r2SCAN gives a (10-17)-oriented surface of Rh2PtSn4 in R-3m a surface energy of 1.02 J m-2.

PBEsol predicts that a (10-12)-oriented surface of AlB2-type TiB2 has a surface energy of 4.12 J m-2.

r2SCAN gives a (100)-oriented surface of PrAg8Al4 in I4/mmm a surface energy of 1.13 J m-2.

r2SCAN gives a (010)-oriented surface of Sn16O31S in Fmm2 a surface energy of 1.15 J m-2.

r2SCAN gives a (011)-oriented surface of CuAlSnS4 in Imma (remark: may be polar) a surface energy of 0.55 J m-2.

r2SCAN gives a (110)-oriented surface of TbMo2Al4 in I4/mmm a surface energy of 1.80 J m-2.

r2SCAN gives a (110)-oriented surface of CePt2Au3 in Imm2 a surface energy of 1.30 J m-2.

r2SCAN+rVV10 gives a (110)-oriented surface of VAu7 in Fm-3m a surface energy of 1.42 J m-2.